Compound  System  Functional  Remark  Activation barrier from the separately adsorbed reactants [eV]
surface reaction AlH(CH₃)₂Cl* + Ti(CH₃)Cl₂* → Al(CH₃)₂Cl* + TiH(CH₃)Cl₂* on the Al-terminated γ-TiAl(110) surface  -  RPBE//rev-vdW-DF2  a bond is so stretched that an adsorbate may be little more than its pieces; may include the slab's own magnetism; the saddle is only one stage's, and another may be higher; the barrier may be far too high, as the path may not begin at the reactant's lowest pose; the path may not begin at the reactant's pose; DFT didn't follow the whole path  0.62
elementary step MoO₂Cl₂* + B* → MoO₂Cl* + BCl* on Mo(111)  -  r²SCAN+rVV10//rev-vdW-DF2  the same calculation in rev-vdW-DF2 missed its lab check; the barrier may be too low, as DFT didn't follow the whole path  0.93
reaction Co(Me-amd)* + H* → Co* + HMe-amd* on Co/Si-terminated CoSi(100)  HMe-amd: N,N'-dimethylacetamidine, Me-amd: N,N'-dimethylacetamidinate  optB88-vdW//rev-vdW-DF2  the same calculation in rev-vdW-DF2 missed its lab check; the saddle is only one stage's, and another may be higher; DFT didn't follow the whole path  1.72
the reaction WBr* + H* → W* + HBr* on W(110)  -  rev-vdW-DF2  this method missed its lab check; a lower minimum lies just before the saddle  2.54
reaction Ta((CH3)3CN)(N(CH3)2)3(NH)* + H* → Ta((CH3)3CN)(N(CH3)2)2(NH)* + HN(CH3)2* on N-terminated ε-TaN(10-11)  -  rev-vdW-DF2  this method missed its lab check; a much lower path may exist  2.53
the reaction Ni(EtCp)* + H* → Ni* + EtCpH* on Ni-terminated δ-Ni2Si(100) (axes b < a < c)  EtCpH: 1-ethylcyclopentadiene  optB88-vdW//rev-vdW-DF2  the same calculation in rev-vdW-DF2 missed its lab check; the saddle is only one stage's, and another may be higher; DFT didn't follow the whole path  0.70
the reaction Sc(Me-amd)3* + H* → Sc(Me-amd)2* + HMe-amd* on Al/Sc-terminated Al3Sc(111)  HMe-amd: N,N'-dimethylacetamidine, Me-amd: N,N'-dimethylacetamidinate  rev-vdW-DF2  this method missed its lab check; the saddle is only one stage's, and another may be higher; DFT didn't follow the whole path  1.28
Langmuir–Hinshelwood step SiN(CH₃)₂* + H* → HN(CH₃)₂* + Si* on Si-terminated TaSi₂(101̄2)  -  optB88-vdW//rev-vdW-DF2  the same calculation in rev-vdW-DF2 missed its lab check; the saddle is only one stage's, and another may be higher; DFT didn't follow the whole path  1.25
elementary step CH₂CHC(O)CHCCHC* + O* → CHCHC(O)CHCCHC* + OH* on Ru(0001)  -  optB88-vdW//rev-vdW-DF2  the same calculation in rev-vdW-DF2 missed its lab check  1.66
NbI₅* + SiCl₃* -> NbI₄* + SiCl₃I* on Si-terminated NbSi₂ (101̄2)  -  optB88-vdW//rev-vdW-DF2  the same calculation in rev-vdW-DF2 missed its lab check; further bonds break past the saddle  0.55
reaction Rh(MeCp)* + O* → Rh* + cyclo[C(CH3)(O)CHCHCHCH]* on Rh(111)  -  RPBE//rev-vdW-DF2  the saddle is only one stage's, and another may be higher; a much lower path may exist; DFT didn't follow the whole path  2.66
IrCl(CO)₃ + AlCl₃ → Ir(CO)₃ + AlCl₄ reaction with all species adsorbed on Al/Ir-terminated IrAl(110)  -  rev-vdW-DF2  this method missed its lab check; only an estimate, as no saddle converged; further bonds break past the saddle  0.28
elementary step CH₃N(CH₃)CH₂C(CH₃)O* + O* → CH₃N(CH₃)CH₂C(CH₂)O* + OH* on Cu(111)  -  rev-vdW-DF2  this method missed its lab check; a lower minimum lies just before the saddle  0.15
reaction Ir(MeCp)(chd)* + O* → Ir(MeCp)* + cyclo[CH(O)CHCH2CH2CHCH]* on Ir(211)  chd: 1,3-cyclohexadiene  RPBE//rev-vdW-DF2  a much lower path may exist; only an estimate, as no saddle converged  2.81
reaction MoO(OH)* + H* → MoO* + H2O* on Mo/Si-terminated tetragonal MoSi2(110)  -  RPBE//rev-vdW-DF2  the saddle is only one stage's, and another may be higher; DFT didn't follow the whole path  1.67
Al(CH₃)₃Br* + TaBr₄* -> Al(CH₃)₂Br* + Ta(CH₃)Br₄* on Al-terminated Al₃Ta (110)  -  optB88-vdW//rev-vdW-DF2  the same calculation in rev-vdW-DF2 missed its lab check; only an estimate, as no saddle converged; further bonds break past the saddle  1.72
reaction Ru(Me-amd)* + H* → Ru* + HMe-amd* on Al-terminated RuAl(100)  HMe-amd: N,N'-dimethylacetamidine, Me-amd: N,N'-dimethylacetamidinate  rev-vdW-DF2  this method missed its lab check; the saddle is only one stage's, and another may be higher; a lower path, on which other bonds change too, may exist; DFT didn't follow the whole path  1.28
the reaction Ti(N(CH3)2)* + H* → Ti* + HN(CH3)2* on Si-terminated C54-TiSi2(111)  -  RPBE//rev-vdW-DF2  only an estimate, as no saddle converged  0.97
the reaction CH2CHCO* + O* → CHCHCO* + OH* on Co(0001)  -  optB88-vdW//rev-vdW-DF2  the same calculation in rev-vdW-DF2 missed its lab check  1.14